Computed values

A neutral Ba vacancy in BaSrGe2 in Pmc21 (32-atom cell, from the pure elements) was studied in PBEsol, where its E_form equals 2.24 eV.

Within BEEF-vdW, a neutral Pt vacancy defect (site 3 of 3) in Fe6Pt5Ni in Immm (36-atom cell, chemical potentials of the pure elements) (remark: doubtful: it includes the strain energy of another functional's geometry) is found to have an E_form of 1.76 eV.

A neutral Si vacancy defect (next to 3 Ge, 2 Si and 5 W) in ordered W0.75Mo0.25Ge0.5Si1.5 in C2/m (36-atom cell, chemical potentials of the pure elements) was studied in MACE-MPA-0 (machine-learned potential), where its E_form equals 1.61 eV.

Within PET-OMat-S (machine-learned potential), a neutral W vacancy defect (4-fold site) in W3RhB3 in Cmcm (42-atom cell, chemical potentials of the pure elements) is found to have an E_form of 2.05 eV.

Within LAK, a neutral Si vacancy defect (site 1 of 3) in ordered Ge1.5Si1.5N4 in Cc (28-atom cell, chemical potentials of the pure elements) (remark: doubtful: it includes the strain energy of another functional's geometry) is found to have an E_form of 11.68 eV.

Within r2SCAN+SOC, a neutral Bi-on-Zr antisite defect (site 1 of 2) in Zr3Ni4Bi2Sb2 in Fmm2 (33-atom cell, chemical potentials of the pure elements) is found to have an E_form of 3.65 eV.

A neutral Se vacancy defect (site 1 of 5) in a sheet of TiSn4Se10 (30-atom cell, chemical potentials of the pure elements) was studied in PET-OMat-S (machine-learned potential), where its E_form equals 0.84 eV.

A neutral O vacancy defect (3-fold site) in KInW2O8 in P-3m1 (36-atom cell, chemical potentials of the pure elements) was studied in HSE06 (remark: doubtful: it includes the strain energy of another functional's geometry), where its E_form equals 4.48 eV.

Within PBEsol, a neutral Zn vacancy defect (site 2 of 3) in Mg3Zn3S4Se2 in Cm (36-atom cell, chemical potentials of the pure elements) is found to have an E_form of 3.59 eV.

A neutral O vacancy (site 2 of 5) in PbBAsO5 in P31 (24-atom cell, from the pure elements) was studied in PBEsol, where its E_form equals 2.47 eV.

Within AM05, a neutral vanadium vacancy defect (next to 1 Ti and 13 V) in TiV7 in R-3m (32-atom cell, Ti-rich growth conditions) (remark: doubtful: it includes the strain energy of another functional's geometry) is found to have an E_form of 2.52 eV.

Within PBEsol, a neutral Cu interstitial in Li2MgGeTe4 in I-4 (32-atom cell, from the pure elements) is found to have an E_form of 0.88 eV.

Within AM05, a neutral Cu interstitial in Ca6FeN5 in P63/mcm (24-atom cell, from the pure elements) (remark: doubtful: it includes the strain energy of another functional's geometry) is found to have an E_form of 1.66 eV.

Within LDA, a neutral Ni vacancy (site 2 of 2) in Ni6CuGe in P-6m2 (24-atom cell, from the pure elements) (remark: doubtful: it includes the strain energy of another functional's geometry) is found to have an E_form of 1.65 eV.

A neutral Si vacancy defect (next to 2 Ge and 2 Si) in SnGeSi4 in I-4m2 (30-atom cell, chemical potentials of the pure elements) was studied in PET-MAD-S 1.6 (machine-learned potential), where its E_form equals 3.33 eV.

A neutral Fe-on-Ni antisite in FeNi2 in P-3m1 (27-atom cell, Fe-rich) was studied in r2SCAN+rVV10 (remark: doubtful: it includes the strain energy of another functional's geometry), where its E_form equals -0.08 eV.

Within BEEF-vdW, a neutral Ga vacancy defect in Fe6Ga2B in P31m (27-atom cell, chemical potentials of the pure elements) (remark: doubtful: it includes the strain energy of another functional's geometry) is found to have an E_form of 2.14 eV.

A neutral Al vacancy defect (9-fold site) in BaPtAl6 in P4/mmm (32-atom cell, chemical potentials of the pure elements) was studied in PBEsol, where its E_form equals 2.05 eV.

A neutral O vacancy defect (site 3 of 4) in Ag3AsO4 in P-1 (32-atom cell, chemical potentials of the pure elements) was studied in PBEsol, where its E_form equals 1.50 eV.

A neutral Sr vacancy in SrGa2O4 in I-42d (28-atom cell, from the pure elements) was studied in r²SCAN, where its E_form equals 9.66 eV.

A neutral native Bi interstitial in InBiSe2 in R3m (28-atom cell, chemical potentials of the pure elements) was studied in r²SCAN, where its E_form equals 1.18 eV.

A neutral In vacancy defect in Ti6In2N in P-3m1 (27-atom cell, chemical potentials of the pure elements) was studied in AM05 (remark: doubtful: it includes the strain energy of another functional's geometry), where its E_form equals 4.21 eV.

Within PET-OMat-S (machine-learned potential), a neutral Sc-on-Y antisite defect (site 1 of 3) in Y3Sc4InN8 in Cm (32-atom cell, chemical potentials of the pure elements) is found to have an E_form of -0.37 eV.

Within GAM, a neutral O vacancy (next to 2 Zn) in CdZnO2 in Cmmm (32-atom cell, from the pure elements) (remark: doubtful: it includes the strain energy of another functional's geometry) is found to have an E_form of 2.64 eV.

A neutral Se vacancy defect in ordered PbS0.2Se0.4Te0.4 in Immm (30-atom cell, chemical potentials of the pure elements) was studied in MACE-MPA-0 (machine-learned potential), where its E_form equals 1.95 eV.

A neutral Sc-on-Zr antisite defect in Sc3ZrO in Pm-3m (35-atom cell, chemical potentials of the pure elements) was studied in PBEsol, where its E_form equals -0.10 eV.

Within PBEsol, a neutral Se vacancy (site 2 of 2) in Ba4SSe3 in R-3m (32-atom cell, from the pure elements) is found to have an E_form of 4.33 eV.

Within PBEsol, a neutral Ca vacancy in Sr2CaP4 in Cc (28-atom cell, from the pure elements) is found to have an E_form of 4.23 eV.

Within LDA, a neutral Kr interstitial in Sr2Ga2Ge in C2/m (30-atom cell, from the pure elements) (remark: doubtful: it includes the strain energy of another functional's geometry) is found to have an E_form of 2.39 eV.

A neutral Yb vacancy defect in YbRu2Si2 in I4/mmm (25-atom cell, chemical potentials of the pure elements) was studied in BEEF-vdW, where its E_form equals 4.20 eV.

A neutral In vacancy defect (site 2 of 2) in ZnIn2TiO6 in R3 (40-atom cell, chemical potentials of the pure elements) was studied in SevenNet-l3i5+D3(BJ) (machine-learned potential), where its E_form equals 7.32 eV.

A neutral N vacancy defect in K2TiWN4 in I-4 (40-atom cell, chemical potentials of the pure elements) was studied in HSE06 (remark: doubtful: it includes the strain energy of another functional's geometry), where its E_form equals 3.00 eV.